| Formula | Symmetry | Case | Functional | QTAIM (Bader) net atomic charge of Cd at the saddle point [e] | m_Cd at the TS [μ_B] | Defect relaxation volume in the saddle-point configuration [Å3] | Shortest Cd–Al separation in the transition-state geometry [Å] | Shortest Cd–Ir separation in the transition-state geometry [Å] |
|---|---|---|---|---|---|---|---|---|
| IrAl | Pm-3m | vacancy-assisted cadmium migration, substitutional on the Ir site, paired with V_Ir | r2SCAN | -0.30 | 0 | 10.0 | 2.66 | 2.83 |